Computed values

compound	space group	system	theory	remark	result
NaMnAsO$_{4}$	#62	-	r2SCAN+U	-	bulk modulus 84 GPa
Na3BaGe3	C2/m	spin-orbit: if heavy	r2SCAN	-	logarithmic mean energy of the phonons that couple 12.2 meV; product of λ and the phonons' mean square energy in r2SCAN, with any correction for spin-orbit coupling 55 meV²
Rb2BaO2	Pbcn	-	r2SCAN	-	magnetic moment 0.00 μB per atom
SrAl2As2O7	R32	-	HSE06	-	magnetic moment 0.00 μB per atom
La$_{2}$MgNiO$_{6}$	#148	temperature: 600, bands: hse06, doping: 19	Boltzmann transport with scattering in proportion to the density of states (r2SCAN's bands fitted to HSE06's, with spin-orbit coupling)	-	Seebeck coefficient with 10¹⁹ electrons per cm³ at 600 K, with scattering in proportion to the density of states -440 μV/K; Seebeck coefficient with 10¹⁹ holes per cm³ at 600 K, with scattering in proportion to the density of states 421 μV/K
CePa$_{2}$O$_{7}$	#71	-	the Bethe-Salpeter equation for an X-ray absorption spectrum (on r2SCAN's bands)	at one of O's 3 sites	cross-section at the first peak of the O K edge by the Bethe-Salpeter equation 1.77 Mb
Cu2MgSiSe3S	Cm	-	phonons at Γ and the response to a field (r2SCAN)	-	static permittivity, as AMSET was given it 9.0; polar phonon's effective energy 37 meV
TiGe2O6	P42/mnm	-	r2SCAN+U	-	bulk modulus 245 GPa
Bi$_{2}$NiO$_{6}$	#136	-	r2SCANh	the magnetic order is undecided	magnetic moment 0.00 μB per atom
BaPb$_{3}$Te$_{4}$	#166	temperature: 600, bands: hse06, carriers: holes, doping: 19	derived from AMSET without the carriers' screening of phonons (r2SCAN's bands fitted to HSE06's, with spin-orbit coupling), and from the phonons' Boltzmann equation (r2SCAN+rVV10)	-	peak figure of merit with holes at 600 K for the lattice scaled from 300 K 0.76
ordered In$_{0.5}$Al$_{0.5}$N	#33	-	r2SCANh, of the electrons alone, at long wavelengths	-	birefringence 0.061; refractive index 2.283
Zr2Ge3Si	Pmma	-	PBEsol	-	resistivity at 300 K of a square wire 8 nm wide 36.4 μΩ cm